DFT results

band alignment in G0W0 (on r2SCAN's bands) predicts that the K3Ca2SbO6(10-1) surface (space group C2/m) has a G0W0 ionization potential of the most stable surface of 5.82 eV and an electron affinity from one-shot GW of 0.36 eV.

r2SCAN+rVV10 gives the (130) surface of YSc2O4 (space group Cmcm) a work function φ of 2.74 eV.

HSE06 predicts that Li2Se2 (space group P63/mmc) has a ΔEf of -0.98 eV/atom.

r2SCAN+U+rVV10 gives ZrGeO3 (space group R-3) a crystallographic density Dx of 4.52 g/cm3 and a formation energy with respect to competing phases of 288 meV/atom.

r2SCAN+rVV10 gives ZnIn2GeN4 (space group I-42m) a calculated VBM–CBM gap of 0.77 eV.

r2SCAN predicts that the ThGe2(130) surface (space group Cmmm) has a r2SCAN molecular adsorption energy of H2O of -0.98 eV.

r2SCAN gives Li4TaO5 (space group I4/m) a ΔEf of -2.38 eV/atom.

r2SCAN+rVV10 gives the (021) surface of HfTi2O (space group Cmmm) a surface energy σ of 2.36 J/m2.